When CuAu-ordered copper indium diselenide is calculated with DFT (PBEsol), the relative total energy (I-42d phase taken as zero) is 3.40 meV/atom.
We ran DFT (LDA) on germanium(IV) sulfide (space group P6_3/mmc, #194) (remark: doubtful: it includes the strain energy of another functional's geometry) and found that its relative total energy (I-42d phase taken as zero) is 291.9 meV/atom.
We ran r²SCAN+D3(BJ) on zinc tin arsenide (space group R3m, #160) (remark: doubtful: it includes the strain energy of another functional's geometry) and found that its relative total energy (I-42d phase taken as zero) is 42.06 meV/atom.
When copper indium telluride (space group Pmn2_1, #31) is calculated with DFT (LDA) (remark: doubtful: it includes the strain energy of another functional's geometry), the relative total energy (I-42d phase taken as zero) is 47.74 meV/atom.
We ran hybrid DFT (HSE06) on AgGaSe2 (space group P-4m2) (remark: doubtful: it includes the strain energy of another functional's geometry) and found that its relative total energy (I-42d phase taken as zero) is 33.51 meV/atom.